{"compound": "CH2NCH2 adsorbed on Ni/Si-terminated NiSi(111)", "method": "rev-vdW-DF2", "shortest bond from adsorbate C to surface Si [Å]": 1.97, "shortest bond from adsorbate N to surface Si [Å]": 1.82, "C-H bond length within the adsorbate [Å]": 1.10, "longest C-N bond length within the adsorbate [Å]": 1.45}
{"compound": "CCN adsorbed on Si-terminated C54-TiSi2(111)", "method": "rev-vdW-DF2", "remark": "the surface itself rearranges", "shortest bond from adsorbate C to surface Si [Å]": 1.90, "shortest bond from adsorbate C to surface Ti [Å]": 2.24, "shortest bond from adsorbate N to surface Si [Å]": 1.74, "shortest bond from adsorbate N to surface Ti [Å]": 2.00, "C-C bond length within the adsorbate [Å]": 1.48, "C-N bond length within the adsorbate [Å]": 1.39}